1. Sn3GeSi8 (P3m1, #156), neutral tin-on-silicon antisite defect (site 8 of 8), 48-atom supercell, elemental reference states: r2SCAN meta-GGA formation energy 0.6 eV
2. intermetallic Ca2Cu3, (10-10) surface slab, t ≈ 11 Å, outermost Ca atoms replaced with Sr: DFT (PBEsol) work function Φ 2.9 eV
3. Pd4Ni5 (I4/mmm): r2SCAN meta-GGA net magnetization 0.6 μ_B/atom
4. titanium tungsten aluminum carbide TiWAlC (P-6m2, #187), neutral tungsten-on-titanium antisite defect, 32-atom supercell, elemental reference states: DFT (PBEsol) formation energy 1.4 eV
5. SrCaSn (F-43m), (110) surface, 10.9 Å film: HSEsol VBM depth below vacuum 3.5 eV
6. iron antimonide FeSb2 (Pnnm, #58), (010) slab, 9.6 Å thick film: DFT (PBEsol) surface energy σ 1.2 J m-2
7. intermetallic SrCa7 (Fm-3m, #225): r2SCAN-L electronic density of states near the Fermi level (within about 0.4 eV) 1.178 states/eV per atom
8. namansilite (NaMnSi2O6): r2SCAN meta-GGA computed largest gap near E_F 1.005 eV, computed gap between the highest occupied and lowest unoccupied levels 1.005 eV